When Tc-doped 2H-WSe2 (P63/mmc) with 4.17% of W sites substituted (6.7×10²⁰ cm⁻³) (no SOC, bulk layered, periodic neutral dopants at the undoped r2SCAN+rVV10 lattice constants, mm2 site) is calculated with TASK on r2SCAN+rVV10 geometries (remark: not checked against measurements; another form is close in energy, and other methods may prefer it), the doping-induced valence band edge shift (aligned at the host cores) is -0.039 eV, the retained spectral weight at the valence band maximum (VBM) is 95 %, the Tc-projected weight of the valence-band edge is 5.2 % and the minority-spin VBM minus majority-spin VBM is 0.047 eV.

When HfO2 in Pca21 (polar orthorhombic structure, axes b < c < a, in shear on (110) along [001], other stresses relaxed) is calculated with HSE06 on r2SCAN geometries (remark: on a coarse k-mesh that may miss the band edges), the band gap at the r2SCAN maximum stress is 5.99 eV.

We ran PBEsol on an SnS-type monolayer of SnGeSSe (Ge and S above, Sn and Se below) (in a form with no polar shift, on its own relaxed lattice) (remark: not checked against measurements) and found that its energy relative to the polar phase is 120.52 meV per 4-atom cell.

When aqueous Si–Ge hydrolysis (cluster: Si(GeH3)2(OH)-GeH3, model for: SiGe, reagent: H2O, assisting species: H3PO4) (with 3 extra water molecules treated explicitly, 1 mol L⁻¹ etchant, direct pathway involving no adduct) is calculated with PBE0-D3(BJ)/SMD//B3LYP-D4 (remark: this method missed its lab check; ωB97M-V's barriers for Ge and SiGe are far above those from measured etch rates), the overall free-energy barrier ΔG‡ (25 °C, largest climb from the reactants or any earlier minimum) is 96.4 kJ/mol and the log10 of the per-bond transition state theory rate in s⁻¹ at 25 °C in 1 M etchant is -4.1.

When a free-standing (100) film of 8 cation layers cut from tetragonal (P42/nmc) Hf0.5Zr0.5O2 (indexed on a 3.6 × 3.6 × 5.2 Å cell, Hf and Zr in alternate planes, 1×2 cell, bare) is calculated with r2SCAN+rVV10 (remark: not checked against measurements; it may have no barrier to the lower form; only metastable), the average bond distance in metal layer 1 counting from the face with the higher vacuum energy is 2.121 Å, the average bond distance in metal layer 2 counting from the face with the higher vacuum energy is 2.136 Å, the average bond distance in metal layer 3 counting from the face with the higher vacuum energy is 2.168 Å, the average bond distance in metal layer 4 counting from the face with the higher vacuum energy is 2.147 Å, the average bond distance in metal layer 5 counting from the face with the higher vacuum energy is 2.154 Å and the average bond distance in metal layer 6 counting from the face with the higher vacuum energy is 2.141 Å.

We ran r2SCAN ΔSCF on HSE06 geometries on an In atom (bonded to 5 O at 2.09 to 2.17 Å; 2.3 Å from the defect's centre; 1.8 Å into the amorphous In3GaZn2O8 from the interface) at an O vacancy (charge +2; 0.4 Å into the amorphous HfO2 from the interface) in a stack of amorphous HfO2 on amorphous In3GaZn2O8 (remark: atoms' shifts narrowly missed their lab check; one small model of the interface; includes a wider rearrangement of the stack; atoms move off their sites) and found that its In 3d chemical shift from the average binding energy in the bulk-like region of the amorphous In3GaZn2O8 in the absence of the defect is 0.46 eV.

When an O atom (bonded to 4 In; 3.85 Å from the defect) at interstitial H (charge +1; as a hydroxyl; nearest metals In at 2.6 Å, In at 2.6 Å, Zn at 2.7 Å, In at 2.8 Å and In at 3.3 Å) in amorphous In-Ga-Zn-O (In:Ga:Zn = 10:1:1) is calculated with LAK on r2SCAN geometries (remark: such values missed their lab check; a learned potential made the glass), the NQCC C_Q for ¹⁷O is -2.20 MHz.

When Sc(acac)3 adsorbed on Al/Sc-terminated Al3Sc(111) precovered with 2.5 CH3CH(CH2)CH3 per nm² (2.03 nm² cell, acac: acetylacetonate) is calculated with optB88-vdW//rev-vdW-DF2 (remark: a rough estimate, and no saddle), the energy required to push the molecule through the adsorbed layer, relative to the gas is -0.02 eV.

When H-capped 4H-SiC(0001) with 9.2 H per nm² swapped for I (one H on every top Si before exchange) (surface unit cell of 0.98 nm²) is calculated with HSE06//r2SCAN+rVV10 (remark: a rebuilt layer, which a real surface needn't reach; on the hexagonally stacked one of this polytype's two terraces; r2SCAN+rVV10 missed its lab check on level shifts), the HOMO level of the slab's upper half relative to vacuum is -5.90 eV and the lowest empty level of the top half of the slab, measured from vacuum is -4.62 eV.

When In_4/β-Si3N4(10-10) with surface NH2 and NH densities of 4.5 and 4.5 nm⁻², respectively (lowest-energy non-flat-lying structure) is calculated with r2SCAN+rVV10 (remark: may include a change of the surface itself), the r_min(In-In) within the cluster is 2.79 Å, the distance to the nearest surface N atom is 2.26 Å, the total Bader charge of the cluster is 0.03 e, the net spin magnetisation of the cluster by Hirshfeld partitioning is 0.0 μB and the adhesion energy relative to the free cluster frozen in its supported geometry (positive = bound) is 1.55 eV.

We ran dielectric-dependent range-separated hybrid r2SCAN on Se-substitutional Al in freestanding ML InSe (remark: the defect holds the carrier little better than the perfect sheet does; the same atoms are lower as another defect; such values missed their lab check) and found that its (2+/+) thermodynamic transition level above the valence band edge is 0.24 eV, its (2+/+) thermodynamic transition level below the conduction band edge is 2.94 eV and its CTL (+2/+1) w.r.t. vacuum is -6.71 eV.

We ran B3LYP-D4/C-PCM on the aqueous cleavage of the Ge-Ge bond of Ge(OGeH3)(GeH3)2-GeH3 (a cluster model of germanium under its native oxide) by F⁻ (with 3 extra water molecules treated explicitly, 1 mol L⁻¹ etchant, direct pathway involving no adduct) (remark: this method missed its lab check; ωB97M-V's barriers for Ge and SiGe are far above those from measured etch rates) and found that its Gibbs free energy increase at 25 °C between the two points that define the ωB97M-V barrier is 149.9 kJ/mol.

We ran RPBE on rescaled r2SCAN geometries on a suspended (001)-oriented film, 0.57 nm in thickness, of tetragonal PTa in No. 109 (non-symmetric slab, 4 layers of atoms, tantalum-terminated upper face decorated with ordered hydrogen adatoms at an areal density of 9 nm⁻²) (remark: the relaxation wasn't fully converged; functionals differ widely on its moments; another spin state competes) and found that its largest local magnetic moment on any atom is 0.00 μB.

We ran rev-vdW-DF2 on SiH3N(CH3)2 adsorbed on Si-terminated Mo3Si(110) precovered with 14.8 F per nm² (1.35 nm² cell) (remark: this method missed its lab check on clean surfaces; the surface itself rearranges; the layer rearranges into a lower form than its reference; an adsorbed state may be short-lived; it may split as it lands; may include a further rebuilding of the surface; it binds differently on the clean surface) and found that its change in adsorption energy relative to the clean surface (positive = weaker binding) is 1.65 eV.

We ran HSE06 on r2SCAN geometries on an O atom (bonded to 4 Ga; to 3 Ga without the defect; 2.82 Å from the defect) at interstitial H (charge -1; as H on metal; nearest metals Ga at 1.6 Å, Zn at 2.0 Å, Ga at 3.1 Å, Zn at 3.1 Å and Zn at 3.2 Å) in amorphous Ga-Zn oxide (Ga:Zn = 5:1) (remark: such values missed their lab check; a learned potential made the glass; usually not the lowest form at this charge; includes a lasting rearrangement of the glass) and found that its NQCC C_Q for ¹⁷O is 2.40 MHz.

We ran ωB97M-V/C-PCM//B3LYP-D4 with no outer waters on Br⁻ coordination to the [ZnBr(H2O)5]⁺ cation in water, giving neutral [ZnBr2(H2O)2] with loss of 3 H2O (remark: the same calculation in ωB97M-V/SMD missed its lab check) and found that its log10 of the stability constant at 25 °C is 5.0.